Calculated properties

When the reaction cyclo[C(C(CH)(CH3))CHCHC(CH3)CHCH]* → cyclo[C(C(CH)(CH3))CHCHC(CH2)CHCH]* + H* on Ru(10-11) is calculated with rev-vdW-DF2 (remark: not checked against measurements), the reaction energy E_rxn, non-interacting separate adsorbates is -0.56 eV.